DFT results

r²SCAN run on substitutionally Se-doped InAlP2 (P-4m2, 1.56% of P sites, 3.4×10²⁰ cm⁻³), non-SOC calculation, ordered alloy host at its undoped r2SCAN lattice constants, periodic neutral impurity array (remark: not checked against measurements) finished: number of free electrons per dopant = 1
TASK on r²SCAN geometries run on InAlP2 (P-4m2) with 6.25% of the P sites occupied by Te (1.4×10²¹ cm⁻³), non-SOC calculation, ordered alloy host at its undoped r2SCAN lattice constants, periodic neutral impurity array (remark: not checked against measurements) finished: number of free electrons per dopant = 1
r²SCAN run on GaP:Sn (F-43m, N_Sn = 7.7×10²⁰ cm⁻³, 3.12% of Ga sites), periodic charge-neutral doping, pristine r2SCAN lattice constants, SOC not included (remark: not checked against measurements) finished: number of free electrons per dopant = 1